Simulation summary

* Na3MnSiO4(CO3) (space group P21/m): r²SCAN+U shifted to the HSE06 gap refractive index at long wavelengths 1.67, electronic permittivity 2.78, refractive index at 589 nm 1.70, birefringence at long wavelengths 0.105, birefringence at 589 nm 0.123, Abbe number 27